Calculated properties

rhombohedral Pb3MgS4 (R-3m, no. 166) by PET-MAD-S 1.6 (machine-learned potential) -> frequency of the lowest Γ-point optical mode (negative values denote imaginary frequencies) 37.61 cm⁻¹
hexagonal TaNi5 (P-62m, no. 189), -1.5% [0001] uniaxial strain by OFR2 -> DOS near E_F (about ±0.2 eV) 0.753 states/eV per atom, strain energy 2.774 meV atom⁻¹, uniaxial tensile stress (negative in compression) -4.619 GPa
tetragonal Au3AsSe4 (I-42m, no. 121) by DFT (r2SCAN) -> E_form 0.08 eV atom⁻¹
tetragonal NbVAu2 (P4/mmm, no. 123), ε_biax = +0.75% in the (110) plane by DFT (r2SCAN) -> computed bandgap energy 0.00 eV